a mean-field microkinetic model on optB88-vdW//rev-vdW-DF2 (worse than guessing on published processes) predicts that thermal ALD of Mo on Mo(110) from Mo((CH3)3CN)2(N(CH3)2)2, then O2, then CH3OH (doses: 10 Pa for 2 s then 100 Pa for 10 s then 100 Pa for 10 s, with 5 s purges) (remark: this model missed its lab check; the model has no sink for the precursor's carbon, so any that stays limits growth; saturation is unsure, as dense layers rebuild the surface; no growth of Mo, with solid MoO2 favoured; that may be false, as this functional puts deposition too far uphill; not yet steady) has a net Mo GPC at 300 °C of 0.00 atoms/nm².